Calculated properties

Q: What does r2SCAN with HSE06 band edges give for Rh replacing Ti (RhTi) in cubic strontium titanate (space group Pm-3m) (remark: less sure for a partly filled d or f shell; the host's gap is unsure)?
A: The double donor level (+2/+1) above Ev is 0.90 eV, the double donor level (+2/+1) below Ec is 2.43 eV, the donor level (+1/0) above Ev is 1.19 eV, the donor level (+1/0) below Ec is 2.14 eV, the acceptor level (0/−1) above Ev is 1.44 eV and the acceptor level (0/−1) below Ec is 1.89 eV.

Q: What does r2SCAN molecular dynamics give for a recoiling Te atom in antimony telluride (tetradymite structure, primary knock-on with 6 Sb bonds, 140 atoms at 0 K, r2SCAN+rVV10 cell, initial momentum along [0.07 -1 0.93 0.13], 47° from the nearest bonded neighbour, 1.9 Å impact parameter on the Te atom 4.0 Å ahead, recoil energy 13.1 eV, single run)?
A: The time to peak potential energy is 274.4 fs, the displacement of the primary knock-on atom from its lattice site at maximum potential energy is 3.53 Å, the Sb–Sb distance of closest approach in the simulation cell is 2.88 Å, the closest approach between any antimony atom and any tellurium atom in the cell is 2.44 Å and the Te–Te distance of closest approach in the simulation cell is 2.41 Å.

Task: estimate the HSE06 on r2SCAN geometries result for an O atom (bonded to 2 In and 1 Ga; 3.45 Å from the defect) at interstitial H (charge +1; as a hydroxyl; nearest metals Ga at 2.3 Å, In at 2.4 Å, Ga at 2.6 Å, In at 3.0 Å and In at 3.4 Å) in indium gallium oxide (amorphous, 2 In per 1 Ga) (remark: such values missed their lab check; a learned potential made the glass).
Answer: C_Q (e²qQ/h) of ¹⁷O 5.09 MHz

Q: What does optB88-vdW//rev-vdW-DF2 give for NH3* → NH2* + H* on Ir(111) precovered with 7.8 CO/nm² (1.03 nm² surface supercell) (remark: the same calculation in rev-vdW-DF2 missed its lab check on clean surfaces' barriers; the layer rearranges into a higher form than its reference, and a lower one may exist)?
A: The ETS − EIS, with the adsorbed reactant as initial state is 1.42 eV, the Ea of the reverse step, with the products adsorbed apart as the reference is 0.99 eV, the transition-state level on the energy profile, with the gas-phase reactant as zero is 0.51 eV and the difference in gas-referenced transition-state energy between the covered and clean surfaces (covered − clean) is 0.46 eV.

Q: What does LDA give for rock salt Zn0.67Mg0.33O with Si on 2.08% of the cation sites and compensating vacancies on 2.08% of the cation sites (stress-free, one quasi-random Zn30Mg16SiO48 cell) (remark: the same calculation in r2SCAN+rVV10 missed its lab check)?
A: The energy relative to the wurtzite phase is 16.1 meV per formula unit.

Task: estimate the r²SCAN result for substitutional Cu at the Al site of the Σ5 (210)[001] symmetric tilt grain boundary in CsCl-type RuAl (Al substitutional site, 1.6 Å off the boundary plane, 1 solute/1.19 nm²) (remark: not checked against measurements).
Answer: solute segregation energy, referenced to a substitutional site in bulk RuAl (negative values favour segregation) -0.41 eV

Q: What does PBEsol ΔSCF on r2SCAN+rVV10 geometries give for a C atom (bonded to H and 3 F) of intact adsorbed CHF3 on HfO2(001) (monoclinic, clean surface) (at a coverage of 0.95/nm²) (remark: its lab check passed, but had no case like this; the surface is metastable, as it has a lower form; a bond of the surface opens; less sure, as electrons probably drifted into a level that the hole pulls down)?
A: The BE(C 1s) relative to E_vac of the surface prior to adsorption (single-line experimental calibration) is 298.76 eV.

Task: estimate the optB86b-vdW on r2SCAN geometries result for Fe replacing Nb (FeNb) in niobium nitride (space group P-6m2) (remark: not checked against measurements).
Answer: dissolution energy of Fe with elemental bulk Fe and Nb as reference states 2.80 eV

Q: What does harmonic transition-state theory on RPBE//rev-vdW-DF2 give for the reaction MoH2(Cp)* → MoH2* + (Cp)* on Mo/Si-terminated tetragonal MoSi2(110)?
A: The 200 °C forward rate constant, log10(k/s⁻¹) is -7.2, the 300 °C forward rate constant, log10(k/s⁻¹) is -3.5, the 400 °C forward rate constant, log10(k/s⁻¹) is -0.8 and the log10 of the reverse rate constant in s⁻¹ at 300 °C, per site at unit coverages is 11.0.

Task: estimate the r2SCAN+rVV10 result for a surface Si atom (bonded to 3 N and H; 0.4 Å below the adsorbate-free surface's top heavy atom) beside intact adsorbed Sn(NMe2)4 on bare (0001)-oriented β-Si3N4 surface (at a coverage of 0.67/nm²) (remark: the surface is metastable, as it has a lower form).
Answer: d_min(Si–N) 1.61 Å, longest Si–N bond 1.78 Å and r(Si-H) 1.66 Å

Q: What does r²SCAN give for nickel disilicide (space group Fm-3m) (fluorite, sheared on the (001) plane in the [110] direction, all other stresses relaxed to zero) (remark: past the first instability in r2SCAN)?
A: The shortest Si–Si bond length at peak stress among bonds present in the unstrained crystal is 2.37 Å, the maximum Si-Si distance at maximum stress among pairs that are neighbors at zero strain is 3.28 Å, the smallest nickel–silicon separation at maximum stress between atoms that were neighbours at zero strain is 2.21 Å and the longest Ni-Si distance at maximum stress among pairs that are neighbours in the undeformed lattice is 2.63 Å.

Q: What does harmonic transition-state theory on rev-vdW-DF2 give for CH3CH2I* → C2H5* + I*, Rh(111), 2.5 Me-amd nm⁻² precoverage (1.57 nm² cell, Me-amd: N,N'-dimethylacetamidinate) (remark: this method missed its lab check on clean surfaces' barriers)?
A: The 200 °C forward rate constant, log10(k/s⁻¹) is 8.7, the 300 °C forward rate constant, log10(k/s⁻¹) is 9.3, the 400 °C forward rate constant, log10(k/s⁻¹) is 9.7 and the log10 of the reverse rate constant in s⁻¹ at 300 °C, per site at unit coverages is -3.8.